## Heusler TiCu2Al
hybrid DFT (HSE06) results
remark: doubtful: it includes the strain energy of another functional's geometry
formation energy: -0.30 eV/atom

## Cs2NiPo2 (space group Immm)
DFT (r2SCAN) results
formation energy: -0.64 eV/atom

## V2Pd5 (space group C2/c)
DFT (PBEsol) results
formation energy: -0.22 eV/atom

## BaIn3Bi2 (space group C2/m)
DFT (r2SCAN) results
formation energy: -0.39 eV/atom

## BaCaCu2Si2 (space group P-3m1)
AM05 results
formation energy: -0.31 eV/atom

## Ag2ClBr (space group Fmm2)
PET-MAD-S 1.6 (machine-learned potential) results
formation energy: -0.54 eV/atom

## ordered Sc0.75Al0.25N (space group Pmmn)
DFT (PBEsol) results
formation energy: -1.82 eV/atom

## Rb2TeBr4I2 (space group I4/m)
DFT (PBEsol) results
formation energy: -1.14 eV/atom

## PtPd2Ge4 (space group R-3m)
PET-MAD-S 1.6 (machine-learned potential) results
formation energy: -0.29 eV/atom

## Ge4Sn4SeS3Te4 (space group Pm)
PET-OMAD-S (machine-learned potential) results
formation energy: -0.27 eV/atom

## Ti3Ir2Ge3 (space group P-62m)
MACE-MPA-0 (machine-learned potential) results
formation energy: -0.62 eV/atom

## Hf2NbCN2 (space group I4mm)
MACE-MPA-0 (machine-learned potential) results
formation energy: -1.34 eV/atom